Calculated properties

Q: What does r2SCAN meta-GGA give for Pd in fcc Cu at the Σ = 11 symmetric tilt boundary, GB plane (332), rotation axis [1-10] (most energetically favourable site, 1 impurity atom per 1.20 nm²)?
A: The solute-to-nearest-Cu distance for the Pd solute is 2.55 angstrom, the Bader charge of solute Pd is -0.37 e and the V_Voronoi of the Pd solute is 13.5 Å³.